Computed values

## HfZr2Al (P4/mmm, No. 123)
r²SCAN results
main component Vzz of the EFG tensor at Hf: -3.62 ×10²¹ V/m²
Hf-site field-gradient asymmetry parameter: 0.00
size of the Hf NMR quadrupolar coupling CQ: 295 MHz
highest ν_NQR(Hf): 63.1 MHz
main component Vzz of the EFG tensor at Zr: 0.25 ×10²¹ V/m²
Zr-site field-gradient asymmetry parameter: 0.43

## Ba2BiPdO6 (C2/m, No. 12)
r²SCAN results
main component Vzz of the EFG tensor at Ba: -10.5 ×10²¹ V/m²
Ba-site field-gradient asymmetry parameter: 0.98
size of the Ba NMR quadrupolar coupling CQ: 59.7 MHz
highest ν_NQR(Ba): 34.3 MHz
main component Vzz of the EFG tensor at Bi: -40.4 ×10²¹ V/m²
Bi-site field-gradient asymmetry parameter: 0.01

## ZrBe2 (P6/mmm, No. 191)
r²SCAN results
main component Vzz of the EFG tensor at Zr: -10.4 ×10²¹ V/m²
Zr-site field-gradient asymmetry parameter: 0.00
size of the Zr NMR quadrupolar coupling CQ: 44.2 MHz
highest ν_NQR(Zr): 13.3 MHz
main component Vzz of the EFG tensor at Be: 0.43 ×10²¹ V/m²
Be-site field-gradient asymmetry parameter: 0.00

## Y6Rh5Cu (Cmmm, No. 65)
r²SCAN results
main component Vzz of the EFG tensor at Cu: 0.28 ×10²¹ V/m²
Cu-site field-gradient asymmetry parameter: 0.16
size of the Cu NMR quadrupolar coupling CQ: 1.51 MHz
highest ν_NQR(Cu): 0.757 MHz